| Formula | Space group | System | Theory | Calculated E_gap [eV] | lab value |
|---|---|---|---|---|---|
| Ru2NiAl2 | I4mm | - | revTPSS | 0.00 | - |
| Pd4CuGa | C2/m | - | PBEsol+DMFT | 0.00 | - |
| hexagonal MoSi2 | - | - | r2SCAN | 0.15 | - |
| LiNbO3-type MgTiO3 | R3c | - | DD-RSH-CAM | 6.65 | MgTiO3 (R-3): band gap = 3.7 eV (298 K) |
| Cd4Zn4Se7Te | Pmm2 | +1.5% shear strain between [001] and [100] | GW (G0W0 from HSE06) | 1.78 | - |
| CuAlSSe | I212121 | +2% biaxial strain in the (010) plane | PBEsol+U | 1.91 | - |
| Ir5Ag | P4/mmm | - | optPBE-vdW | 0.00 | - |
| CrP2Se6 | R3 | biaxially strained by +1.5% in the (0001) plane | rev-vdW-DF2 | 0.00 | - |
| GdAgOSe | P4/nmm | - | HSE06 | 1.93 | - |
| MnNi6Hg | P4/mmm | - | LDA | 0.00 | - |
| Ga2Al4As3Sb3 | P3m1 | - | r2SCAN | 0.19 | - |
| YbPd2Pt | P4/mmm | biaxially strained by -1.6% in the (001) plane | HSE06 | 0.00 | - |
| HfTiMo2N2 | Pm | [001], [010] shear strain component = +4.5% | MS-PBEl | 0.00 | - |
| SrPdH6 | R-3m | - | DSH | 3.22 | - |
| Ga3Al3P4N2 | P3m1 | biaxially strained by -1.2% in the (11-20) plane | HSE06 | 0.63 | - |
| HfZrS2Se2 | P2/m | - | r²SCAN+D3(BJ) | 0.75 | - |